[r²SCAN] cubic Li2CdSn [F-43m]: real relative permittivity (n² − k²) at 633 nm = 14, imaginary dielectric function ε2(633 nm) = 24
[r²SCAN] tetragonal Y2Pt4GaAl3 [P-4m2]: Ga 4p orbital occupancy per atom = 2.3, mean energy of the filled gallium 4p states measured from the Fermi level = -3.55 eV, Al 3p orbital occupancy per atom = 2.2, mean energy of the filled aluminum 3p states measured from the Fermi level = -3.54 eV